First-principles data

intermetallic Sr2Ca3Mg4 (P-3m1); r2SCAN meta-GGA; interband ε_2 at 0.5 eV: 52; interband ε_2 at 0.75 eV: 28; interband ε_2 at 1 eV: 24; interband ε_2 at 1.25 eV: 13; interband ε_2 at 1.5 eV: 7.9; interband ε_2 at 2 eV: 6.8
lanthanum iridium arsenide LaIrAs (I4_1md); r2SCAN meta-GGA; interband ε_2 at 0.5 eV: 20; interband ε_2 at 0.75 eV: 18; interband ε_2 at 1 eV: 22; interband ε_2 at 1.25 eV: 22; interband ε_2 at 1.5 eV: 18; interband ε_2 at 2 eV: 18
strontium zinc indium silicide Sr2Zn4InSi3 (P-4m2); r2SCAN meta-GGA; interband ε_2 at 3 eV: 23; interband ε_2 at 5 eV: 6.5
Nb4CuSi (P4/mcc); r2SCAN meta-GGA; interband ε_2 at 3 eV: 18; interband ε_2 at 5 eV: 9.4